Calculated properties

HSE06@PBE gives a 2D slab of BiSbTe3 an ionisation energy of 5.35 eV. r²SCAN predicts that Ir incorporated on the Pt sublattice (IrPt) in A15 Mo3Pt in Pm-3n, no. 223 (25% Ir) (remark: doubtful) has an electronic DOS in a window of about ±0.4 eV centered on the Fermi energy of 1.008 states/eV per atom. r²SCAN gives Na incorporated on the Ir sublattice (NaIr) in rutile iridium oxide (1 in 8) an a-axis lattice constant of 4.525 Å, a unit-cell parameter c of 3.155 Å, an average bond length at the dopant site (6 nearest neighbors) of 2.121 Å and a change in average atomic volume of 1.443 %. LDA predicts that neutral antisite Sb on the Al sublattice (SbAl) (site 2 of 4) in InGaAl4Sb6 in P1, no. 1 (24-atom cell, from the pure elements) (remark: doubtful: it includes the strain energy of another functional's geometry) has an E_form of 1.47 eV.